DFT results

r2SCAN predicts that Mg5Pd4In in P4/mmm has a CIE 1976 lightness of 88, a CIE 1976 a* coordinate of -1, a CIELAB b* (+ yellow, − blue) of 7 and a C*ab of 7. r2SCAN predicts that Ta3Si in Pnma has a CIE 1976 lightness of 78, a CIE 1976 a* coordinate of -1, a CIELAB b* (+ yellow, − blue) of 2 and a C*ab of 2.